First-principles data

With PBEsol ΔSCF on r2SCAN+rVV10 geometries, we obtain for a surface Rh atom (bonded to 9 Rh, and to Cl and Nb of the adsorbate; 0.1 Å above the adsorbate-free surface's top heavy atom; one of 2 alike) beside reacted NbCl5 (split into Cl4Nb (on Rh) and Cl (on Rh)) on bare Rh(111) (coverage 1.01 per nm²) (remark: its lab check passed, but had no case like this; other products may be lower) a core-level Rh 3d5/2 binding energy (from the Fermi level, calibrated to one measured line) of 306.95 eV and a core-level Rh 3d5/2 binding-energy shift (relative to the substrate's own line) of -0.27 eV.